Computed values

* monolayer α-In₂Se₃ (tetrahedral side down) sliding over monolayer α-In₂Se₃ (tetrahedral side up) from the AcBbA BcCaB to the AcBbA CaAbC configuration, -2% in-plane biaxial strain, sites labeled bottom to top, uppercase for anions and lowercase for cations: DFT-LDA (remark: not checked against measurements) second-order 2D elastic constant C11 of a single sheet 81.7 N/m, second-order 2D elastic constant C12 of a single sheet 34.3 N/m
* 0°-aligned MoSe₂ bilayer undergoing interlayer slip from AbA-BcB to AbA-CaC stacking, P_⊥ = 2 GPa, sites bottom → top, anions uppercase: DFT-LDA (remark: not checked against measurements) second-order 2D elastic constant C11 of a single sheet 124.4 N/m, second-order 2D elastic constant C12 of a single sheet 26.0 N/m
* a parallel bilayer of MoS2 sliding from AbA BcB to AbA CaC stacking, under a vertical pressure of 0.5 GPa, sites lettered from the bottom, anions in capitals: DFT-LDA (remark: not checked against measurements) second-order 2D elastic constant C11 of a single sheet 146.7 N/m, second-order 2D elastic constant C12 of a single sheet 33.5 N/m